Zn26GaS27 (F-43m)
functional: DFT-PBEsol
compression modulus: 76 GPa